Computed values

Formula; System; Theory; Remark; Result
a-HfO2 slab with 6.7 surface OH per nm²; "reaction C2H5S2* + H* → ethanedithiol at a full inhibitor layer of 1,2-ethanedithiol (bound by ethanedithiol + OH* → C2H5S2* + H2O; 3.3 per nm²), 1.19 nm² periodic slab model"; transition-state theory on ωB97M-V//r²SCAN+rVV10; "r2SCAN+rVV10 missed its lab check on layers' densities and losses; one patch of a glass that a learned potential made"; "Arrhenius E_a of the forward reaction at 250 °C 0.81 eV; log10(k_f/s⁻¹) at 250 °C 5.9; log10 of the rate constant of the reverse reaction in s⁻¹ at 250 °C 10.1; Arrhenius activation energy for product desorption into the gas phase at 250 °C 1.14 eV; log10 k in s⁻¹ for the product desorption step at 250 °C 6.1"
bare TiN(100) surface; "reaction C5H9O2* → C5H9O* + O* at a full inhibitor layer of pivalic acid (bound by tBuCOOH → C5H9O2* + ½ H2; 3.9 per nm²), 1.78 nm² periodic slab model"; transition-state theory on optB88-vdW//r²SCAN+rVV10; "r2SCAN+rVV10 missed its lab check on layers' densities and losses; with estimated vibrations"; "Arrhenius E_a of the forward reaction at 250 °C 1.87 eV; log10(k_f/s⁻¹) at 250 °C -4.7; log10 of the forward rate per site in s⁻¹ at 250 °C, ignoring the reverse reaction -4.7"